Formula, Case, Functional, Remark, Result
the reaction SiBrCl3* → SiCl3* + Br* on Si-terminated Mo5Si3(110), -, RPBE//rev-vdW-DF2, "DFT didn't follow the whole path; the reactant is unbound in this method, so this means little", forward activation barrier from the adsorbed reactant 0.77 eV
scission of surface-bound CH2NH2 into surface-bound CH2 and NH2 on Ni(111), -, RPBE//rev-vdW-DF2, -, forward activation barrier from the adsorbed reactant 1.21 eV
decomposition of adsorbed SiCl2N(C(CH3)(NCH3))(CH3) to adsorbed SiClN(C(CH3)(NCH3))(CH3) and an adsorbed chlorine atom on Si-terminated MnP-type RhSi(011) (lattice parameters b < a < c), -, rev-vdW-DF2, this method missed its lab check, forward activation barrier from the adsorbed reactant 0.04 eV
"loss of one Cl atom from adsorbed SiCl2CH3 to the surface, forming SiClCH3* and Cl*, on Si-terminated NbSi2(10-12)", -, RPBE//rev-vdW-DF2, -, forward activation barrier from the adsorbed reactant 0.32 eV
the reaction Ta(CH3C(CH2)(CH3)N)* → Ta* + CH3C(CH2)(CH3)N* on N-terminated ε-TaN(10-11), -, RPBE//rev-vdW-DF2, -, forward activation barrier from the adsorbed reactant 1.38 eV
Al–Cl bond cleavage in Al(N(CH3)2)3Cl* to give Al(N(CH3)2)3* and Cl* on the Al-terminated (110) surface of Al3Ta, -, rev-vdW-DF2, this method missed its lab check, forward activation barrier from the adsorbed reactant 0.74 eV
"loss of one H atom from adsorbed CH3NCH2 to the surface, forming CH3NCH* and H*, on Si-terminated TaSi2(10-12)", -, RPBE//rev-vdW-DF2, -, forward activation barrier from the adsorbed reactant 0.89 eV; TS energy vs. gas-phase reactant -0.06 eV
CH2C(C)CC* dissociation into CH2CCC* and C* on Ru(0001), -, optB88-vdW//rev-vdW-DF2, the same calculation in rev-vdW-DF2 missed its lab check, forward activation barrier from the adsorbed reactant 1.22 eV
the reaction NH* → H* + N* on W(110), -, rev-vdW-DF2, this method missed its lab check, forward activation barrier from the adsorbed reactant 1.24 eV
surface decomposition of SiIN(CH3)2* to SiN(CH3)2* + I* on the Si termination of tetragonal-phase MoSi2(112), -, RPBE//rev-vdW-DF2, -, forward activation barrier from the adsorbed reactant 0.10 eV
the reaction SiF* → F* + Si* on Mo(110), -, optB88-vdW//rev-vdW-DF2, the same calculation in rev-vdW-DF2 missed its lab check, forward activation barrier from the adsorbed reactant 1.02 eV
the reaction SiCl3I* → SiCl2I* + Cl* on Ni-terminated δ-Ni2Si(100) (axes b < a < c), -, rev-vdW-DF2, this method missed its lab check; the saddle is mainly another motion than the bond's breaking, forward activation barrier from the adsorbed reactant 0.32 eV; TS energy vs. gas-phase reactant -1.00 eV
*Al(Me-amd)Cl → *Al(Me-amd) + *Cl on NiAl(110) (Al/Ni termination), "Me-amd: N,N'-dimethylacetamidinate", r2SCAN+rVV10//rev-vdW-DF2, the same calculation in rev-vdW-DF2 missed its lab check, forward activation barrier from the adsorbed reactant 0.53 eV
Rh(CH2CHCHCH2)* → Rh(CH2CHCCH2)* + H* on Rh(211), -, optB88-vdW//rev-vdW-DF2, the same calculation in rev-vdW-DF2 missed its lab check, forward activation barrier from the adsorbed reactant 0.86 eV
surface reaction CH3CH2CH_ads → CH3CH2C_ads + H_ads on NiSi(010) terminated by both Ni and Si atoms (axis convention b < a < c), -, r2SCAN+rVV10//rev-vdW-DF2, the same calculation in rev-vdW-DF2 missed its lab check, forward activation barrier from the adsorbed reactant 0.90 eV
AlH(CH3)Cl(ads) → AlHCl(ads) + CH3(ads) on mixed-terminated (Al/Ir) IrAl(110), -, rev-vdW-DF2, this method missed its lab check; a bond is so stretched that an adsorbate may be little more than its pieces, forward activation barrier from the adsorbed reactant 0.80 eV
surface reaction O2* → 2 O* over the Si-terminated (110) plane of Mo3Si, -, optB88-vdW//rev-vdW-DF2, the same calculation in rev-vdW-DF2 missed its lab check; it probably has a faster way to split, forward activation barrier from the adsorbed reactant 0.01 eV; TS energy vs. gas-phase reactant -2.58 eV
dissociation of adsorbed CH3N into adsorbed CH3 and an adsorbed N atom on Si-terminated IrSi(011) (axes b < a < c), -, RPBE//rev-vdW-DF2, -, forward activation barrier from the adsorbed reactant 2.13 eV
reaction C6H6* → cyclo[CCHCHCHCHCH]* + H* on N/Ti-terminated TiN(100), -, rev-vdW-DF2, this method missed its lab check, forward activation barrier from the adsorbed reactant 1.53 eV; TS energy vs. gas-phase reactant 0.90 eV
cleavage of Ti(C2H5)I3* into TiI3* and C2H5* on γ-TiAl(110) terminated by Al, -, optB88-vdW//rev-vdW-DF2, the same calculation in rev-vdW-DF2 missed its lab check, forward activation barrier from the adsorbed reactant 0.46 eV
bond cleavage in SiH3SiH2SiH2* yielding SiH3SiH2* and SiH2* on the Sc/Si-terminated (010) facet of ScSi (axes chosen so that c < a < b), -, optB88-vdW//rev-vdW-DF2, the same calculation in rev-vdW-DF2 missed its lab check; the program warned about an electronic state, forward activation barrier from the adsorbed reactant 0.67 eV
"surface reaction Rh(C2H5)F_ads → Rh(C2H5)_ads + F_ads on RhAl(110), Al/Rh termination", -, optB88-vdW//rev-vdW-DF2, the same calculation in rev-vdW-DF2 missed its lab check, forward activation barrier from the adsorbed reactant 0.19 eV
"loss of one H atom from adsorbed CH2C to the surface, forming CHC* and H*, on Al-terminated RuAl(100)", -, RPBE//rev-vdW-DF2, -, forward activation barrier from the adsorbed reactant 0.81 eV
"SiI3CH3(ads) → SiI2CH3(ads) + I(ads) on TiSi(210) (Si termination, b < c < a setting)", -, RPBE//rev-vdW-DF2, an adsorbate has partly split; the saddle is mainly another motion than the bond's breaking; the top lies below the separated reactants or products, forward activation barrier from the adsorbed reactant -0.03 eV